Simulation summary

formula; symmetry; system; theory; electron band mass [m₀]
wolframite-type MgWO4; P2/c; -2% biaxial strain in the (010) plane; mBJ; 2.26
Zn4SeS3; P-43m; -; GGA-PBEsol; 0.15